Computed values

* Si(100) 2×1 with both atoms of every dimer bearing one Br, etch step (*Si)2SiBr2 → the surface without it + SiBr2(g) (SiBr2 leaving; once the site has reacted with 1 Br2), surface unit cell of 1.18 nm²: r2SCAN+rVV10 (remark: includes the strain of a crowded layer; one ligand starts as a bridge to another atom) ZPE correction to the reaction energy with products fully separated -0.09 eV
* Si(001)-(2×1), bare except at the reaction site, reaction Br* + H* → HBr(g) (recombinative desorption) at neighbouring atoms of two dimers in one row (Si-Br and Ge-H), surface cell area 2.36 nm²: r2SCAN+rVV10 (remark: a state with two lone dangling bonds may have a lower, spin-polarized form) change in the reaction energy on including ZPE, with the products fully separated -0.08 eV